| Compound | Space group | System | Method | Remark | Surface formation energy [J/m^2] |
|---|---|---|---|---|---|
| (110)-oriented tetragonal NiPdPtMo surface | P4mm | thickness t = 5.7 Å | HISS+SOC | doubtful: it includes the strain energy of another functional's geometry | 2.39 |
| (101̄0)-oriented trigonal CrLiRb₂Br₆ surface | P3̄m1 | thickness t = 18.9 Å | MS1 | doubtful: it includes the strain energy of another functional's geometry | 0.10 |